an isolated pair of neutral Cu and W atoms, lowest electronic state found by scalar-relativistic r2SCAN -> energy of the next electron configuration found above the lowest (2.2 Å apart) 0.92 eV
gas-phase ion-pair formation e⁻ + Si(OMe)2 → Si(OMe)⁺ + OCH3⁻ + e⁻ by CCSD(T)//ωB97X-D3(BJ) (remark: not checked against measurements) -> thermochemical threshold energy at 0 K 9.50 eV
Cl on W sites at the (211) twin boundary in C11b WSi₂, A = 0.85 nm² per solute by r2SCAN (remark: not checked against measurements; the solute relaxes over 1 Å off that site) -> segregation energy from a substitutional site in bulk WSi2 (negative if bound) (most stable site) -2.35 eV
gas-phase dissociation Sn(nBu)Cl2⁺ → Sn(nBu)Cl + Cl⁺ by ωB97M-V//ωB97X-D3(BJ) (remark: not checked against measurements) -> dissociation energy at 0 K 8.27 eV
the 180° domain wall on (11-20) in R3c Li0.909Na0.091NbO3, the Y wall, one random arrangement of 220 sites by r2SCAN+rVV10 (remark: not checked against measurements) -> wall energy 169 mJ/m², mean barrier for the wall to move one step, held flat 30 mJ/m²
a-InGaO (In:Ga = 2:1), In atom (bonded to 6 O; 3.09 Å from the defect) at an O vacancy holding two H (charge +2; as one H on metal and a hydroxyl; the missing O was bonded to 4 In; nearest metals In at 2.1 Å, In at 2.2 Å, In at 2.3 Å, In at 2.6 Å and In at 3.6 Å) by HSE06 on r2SCAN geometries (remark: such values missed their lab check, which had only other elements; a learned potential made the glass) -> quadrupole coupling C_Q of ¹¹⁵In -171 MHz
B-substituted wurtzite Al₀.₇₅Sc₀.₂₅N (8.33% cation-site substitution), (0001) film with εxx = εyy = +3% in the film plane, one Al₃₂Sc₁₂B₄N₄₈ SQS supercell, all dipoles reversed together via the layered hexagonal structure by r2SCAN (remark: not checked against measurements) -> switching barrier 127.3 meV per formula unit, energy of the reversed state relative to the start, with the dopants left in place 13.9 meV per formula unit
ScPtSi (Pnma), r2SCAN structure, axes b < a < c by HSE06 -> ballistic conductance per area (across the (001) plane) 0.255 ×10¹⁵ S/m², ballistic conductance per area (across the (100) plane) 0.324 ×10¹⁵ S/m², ballistic conductance per area (across the (010) plane) 0.596 ×10¹⁵ S/m², ballistic conductance per area (across the (110) plane) 0.527 ×10¹⁵ S/m², ballistic conductance per area (across the (101) plane) 0.304 ×10¹⁵ S/m², ballistic conductance per area (across the (011) plane) 0.539 ×10¹⁵ S/m²
one Hf atom on a free-standing 1H-MoS₂ sheet missing one complete MoS_6 trigonal prism, at the saddle point for penetration through the sheet by r2SCAN+rVV10 (remark: the spin state depends on the k-mesh) -> Hirshfeld moment of Hf 0.32 μB, net spin moment 2 μB
aqueous-phase acid hydrolysis by H₃O⁺ of the Si–O linkage in titanium silicate modeled as the cluster Si(OH)₃-OTi(OH)₃, 3 extra explicit H2O, [etchant] = 1 M, associative pathway by PBE0-D3(BJ)/SMD//B3LYP-D4 (remark: this method missed its lab check; includes the metal's uptake of water; the metal may hold too few waters; forms with a further bridge, which can be much lower, were left out) -> Gibbs energy of the reactant complex relative to the separated reactants (25 °C) 8.9 kJ/mol, Gibbs energy of the first transition state relative to the separated reactants (Si-O forms, 25 °C) 62.8 kJ/mol, Gibbs energy of the first intermediate relative to the separated reactants (adduct, 25 °C) 53.3 kJ/mol, Gibbs energy of the second intermediate relative to the separated reactants (adduct, 25 °C) 66.1 kJ/mol, Gibbs energy of the third transition state relative to the separated reactants (Si-O breaks, 25 °C) 72.3 kJ/mol, Gibbs energy of the product complex relative to the separated reactants (25 °C) 30.6 kJ/mol
4H-SiC (P63mc), Hf on C's site, 4H polytype, hexagonal (h) C site, neutral, Hf relaxed off the site, like an interstitial beside a vacancy, averaged over directions by PBEsol (partly with r2SCAN force constants) + T-matrix and Boltzmann transport (remark: the same calculation in r2SCAN missed its lab check; from a small supercell, whose images affect the defect strongly; rough, as it relaxed to another structure than r2SCAN's; that move may be an artifact of one k-point; rough, as its distortion may be an artifact of one k-point) -> lattice thermal conductivity at 300 K (1e17 defects/cm³) 417 W/(m K), lattice thermal conductivity at 300 K (1e18 defects/cm³) 367 W/(m K), lattice thermal conductivity at 300 K (1e19 defects/cm³) 221 W/(m K), lattice thermal conductivity at 300 K (1e20 defects/cm³) 77.0 W/(m K)
gas-phase dissociation Mn(MeCp)(CO)2 → Mn(CO)2 + MeCp by r2SCAN-D4//ωB97X-D3(BJ) (remark: not checked against measurements; a ground state's spin is unsure) -> bond dissociation energy at 0 K 3.47 eV
surface reaction SiCl₂N(CH₃)₂_ads → N(CH₃)₂_ads + SiCl₂_ads on Mo₃Si(110), Si termination by RPBE//rev-vdW-DF2 (remark: not checked against measurements) -> reaction energy (each species adsorbed separately) 0.29 eV
dissociation of BOC(CF₃)(CHC(CF₃)(O))* into hfac* and B* on Ru(0001), hfac: hexafluoroacetylacetonate by rev-vdW-DF2 (remark: the barrier may be too low, as DFT didn't follow the whole path) -> B-O distance in the transition state (breaking bond) 2.00 Å, magnitude of the transition state's imaginary frequency (rigid slab) 123 cm-1, net Bader charge on the adsorbate in the transition state -1.23 e, zero-point correction to the forward barrier -0.04 eV
second intermediate in the aqueous cleavage of the Hf-O bond of Hf(OH)3-OSi(OH)3 (a cluster model of a silicate of Hf) by F⁻, 3 further explicit waters, etchant at 1 mol/L, a path on which the metal first binds the new group; at this point: with the bond whole and a new group other than water on the metal by ωB97M-V/SMD//B3LYP-D4 -> Hf-O Wiberg bond order (bond to the leaving group) 0.25, intrinsic atomic orbital charge on the central Hf 1.74 e, intrinsic atomic orbital charge on the leaving O -0.87 e, Hf-F Wiberg bond order (new bond) 0.62
aq. HO₂⁻ oxidation of SiH₂F-GeH₃ (Si-Ge bond, cluster model for SiGe), stepwise oxidative pathway, 1 M etchant, 3 added explicit waters by LC-ωPBE-D3(BJ)/SMD//B3LYP-D4 (remark: this method missed its lab check; no saddle was found, so a constrained structure stands in for it; in ωB97M-V/SMD it lies below a neighboring minimum, so is no barrier from that side) -> Gibbs energy of the first transition state relative to the separated reactants (Si-O forms, 25 °C) 14.1 kJ/mol
bare Al(111) surface, O atom (in ClMoO2; bonded to Mo, and to Al of the surface; one of 2 alike) of the adsorbed product of the step MoO2Cl2 → MoO2Cl* + Cl*, adsorbed at an areal density of 0.91/nm² by r2SCAN ΔSCF on r2SCAN+rVV10 geometries (remark: not checked against measurements; not fully relaxed in its magnetic state; the product may have lower forms) -> core-level O 1s binding-energy shift (relative to O bonded to Mo in gaseous MoO2Cl2, after adding the adsorbate-free surface's work function) -4.59 eV, initial-state part of the O 1s shift (relative to O bonded to Mo in gaseous MoO2Cl2, after adding the adsorbate-free surface's work function) -1.75 eV, final-state (screening) part of the O 1s shift (relative to O bonded to Mo in gaseous MoO2Cl2, after adding the adsorbate-free surface's work function) -2.84 eV
the reaction Al(N(CH3)2)2* + Ti(CH3)Cl3* → Al(N(CH3)2)2Cl* + Ti(CH3)Cl2* on Al-terminated γ-TiAl(110) by harmonic transition-state theory on rev-vdW-DF2 (remark: this method missed its lab check on barriers; close to its periodic image, so may depend on the cell's size) -> log10 of the backward rate constant in s⁻¹ (300 °C, per site at unit coverages) 9.8
amorphous In-Ga-Zn-O (In:Ga:Zn = 2:1:1), O atom (bonded to 1 In and 2 Ga; 3.57 Å from the defect) at an O vacancy holding one H (charge +1; as H on metal; the missing O was bonded to 1 In, 1 Ga and 2 Zn; nearest metals In at 1.9 Å, Zn at 2.0 Å, Zn at 2.1 Å, Ga at 2.2 Å and Ga at 3.6 Å) by HSE06 on r2SCAN geometries (remark: such values missed their lab check; a learned potential made the glass) -> quadrupole coupling C_Q of ¹⁷O 4.20 MHz
amorphous In-Ga-Zn-O (In:Ga:Zn = 5:1:6), O atom (neighbours Ga at 1.89 Å (which has 5 O), Zn at 1.94 Å (4 O), Zn at 2.07 Å (5 O), In at 2.21 Å (5 O); 3.53 Å from the defect) at interstitial H (charge -1; as H on metal; nearest metals In at 1.9 Å, In at 1.9 Å, In at 2.8 Å, Zn at 3.0 Å and Zn at 3.2 Å) by LAK on r2SCAN geometries (remark: such values missed their lab check; a learned potential made the glass; usually not the lowest form at this charge) -> quadrupole coupling C_Q of ¹⁷O 1.30 MHz, field-gradient asymmetry η 0.65
reaction AlH(EtCp)* → AlH* + (EtCp)* on Al/Ni-terminated NiAl(110) by RPBE//rev-vdW-DF2 (remark: this method puts whole depositions too far uphill) -> reaction energy (each species adsorbed separately) 0.87 eV
Si–C bond cleavage in the SiC or SiCO cluster model Si(OH)₃-C(SiH₃)₃ by HF in aqueous solution, 3 extra explicit H2O, [etchant] = 1 M, associative pathway by ωB97M-V/SMD//B3LYP-D4 (remark: this method missed its lab check; rough, as its top isn't a saddle) -> Gibbs energy barrier at 25 °C (largest rise from the reactants or any minimum reached first) 108.6 kJ/mol, log10 of the Eyring rate per bond in s⁻¹ (25 °C, 1 mol/L of etchant) -6.2, log10 of the second-order Eyring rate constant per bond in L mol⁻¹ s⁻¹ (25 °C, dilute limit) -6.2
F_Si in NiSi(111) (Ni/Si-terminated, site depth 4.9 Å), unit cell with b < a < c by rev-vdW-DF2 -> height of F above the clean surface's top atoms -5.10 Å, displacement of F from the lattice site 0.41 Å, distance from F to the nearest Ni 2.11 Å, Bader charge of F -0.73 e, largest displacement of a host atom 0.12 Å
Nb2OsB2 (P4/mnc), r2SCAN structure by r2SCAN -> product ρλ of resistivity and mean free path (constant mean free path, along a) 18.2 ×10⁻¹⁶ Ω m², product ρλ of resistivity and mean free path (constant mean free path, along c) 16.4 ×10⁻¹⁶ Ω m², product ρλ of resistivity and mean free path (constant mean free path, from the conductivity's mean over directions) 17.6 ×10⁻¹⁶ Ω m²
substitutional Ga on the Ge site in a freestanding puckered GeSe monolayer by rev-vdW-DF2 -> most stable charge with Fermi level in mid gap -1 e
H₂ on Mo(110) with 7.1 preadsorbed CO per nm², 1.12 nm² of surface per periodic cell by optB88-vdW//rev-vdW-DF2 (remark: the same calculation in rev-vdW-DF2 missed its lab check on clean surfaces; it may split as it lands) -> change in adsorption energy from the clean surface (positive if weaker) 0.05 eV
an adlayer of SiF on Si-terminated C54-TiSi2(111), 1.36 nm² cell by rev-vdW-DF2 (remark: not checked against measurements) -> mean formation energy per adsorbate (0.7 per nm², against HF(g), SiH4(g) and H2(g)) -1.20 eV, mean formation energy per adsorbate (8.8 per nm², against HF(g), SiH4(g) and H2(g)) -1.52 eV
hydroxylated m-ZrO₂(1̄11) surface (4.5 bridging OH/nm²), reaction C4H12NSi* + H2O → C4H13NOSi + H* at a full inhibitor layer of bis(dimethylamino)dimethylsilane (bound by SiMe2(NMe2)2 + H* → SiC4H12N* + C2H7N; 2.3 per nm²), cell footprint 1.33 nm² by HSE06-D3(BJ)//r2SCAN+rVV10 (remark: r2SCAN+rVV10 missed its lab check on layers' densities and losses) -> reaction energy (from the separated reactants to the adsorbed products) -0.09 eV, reaction energy (from the separated reactants to the separated products) 1.37 eV, reaction energy (from the separated reactants to the separated products, with the surface annealed) 1.21 eV, desorption energy of the gaseous product 1.46 eV
unimolecular dissociation pathway TeBr(NH₂)⁻ → NH₂⁻ + TeBr in vacuum by ωB97M-V//ωB97X-D3(BJ) (remark: not checked against measurements) -> dissociation energy at 0 K 3.18 eV
amorphous In-Ga-Zn-O (In:Ga:Zn = 1:4:1), O atom (bonded to 1 In, 1 Ga and 2 Zn; 3.59 Å from the defect) at an O vacancy holding one H (charge -1; as H on metal; the missing O was bonded to 1 In and 2 Ga; nearest metals Ga at 1.4 Å, In at 1.9 Å, Ga at 2.1 Å, In at 3.4 Å and Ga at 3.5 Å) by LAK on r2SCAN geometries (remark: such values missed their lab check; a learned potential made the glass; metals trap two of the electrons, and in HSE06 such forms are almost never as stable as charge +1) -> quadrupole coupling C_Q of ¹⁷O -3.26 MHz
clean (100)-oriented TiN surface, reaction AlMe3 → AlMe2* + Me* (AlMe3 = trimethylaluminium), at a gas pressure of 10 Pa, in a 1.16 nm² simulation cell by transition-state theory on r2SCAN+rVV10 (remark: this method missed its lab check on sticking probabilities; with estimated vibrations) -> log10 of the prefactor of the reaction from the adsorbed state in s⁻¹ (250 °C) 12.8, log10 of the rate constant of the reaction from the adsorbed state in s⁻¹ (250 °C) -1.9
one Ca atom on free-standing single-layer h-BN with a one-ring hole of six atoms, mono-H-terminated at its 6 rim atoms, at the saddle point for penetration through the sheet by r2SCAN+rVV10 -> shortest Ca-N distance 2.67 Å, deformation energy of the sheet 2.47 eV